| crystal | system | method | remark | binding energy (positive if bound) relative to 2 separate atoms of interstitial F 8.4 Å into the Si0.5Ge0.5 (Fermi level at the VBM of Si0.5Ge0.5) [eV] | binding energy (positive if bound) relative to 2 separate atoms of interstitial F 8.4 Å into the Si0.5Ge0.5 (Fermi level at mid-gap of Si0.5Ge0.5) [eV] | binding energy (positive if bound) relative to 2 separate atoms of interstitial F 8.4 Å into the Si0.5Ge0.5 (Fermi level at the CBM of Si0.5Ge0.5) [eV] |
|---|---|---|---|---|---|---|
| ordinary Si-Si bond with 2 additional fluorine atoms close to the interface between SiO$_2$ and Si$_{0.5}$Ge$_{0.5}$(001) coherently strained to Si | 1.6 Å into the Si0.5Ge0.5 from interface 1 | HSE | one site in one model; its depth differs with its charge; not checked against measurements | 3.55 | 4.25 | 3.51 |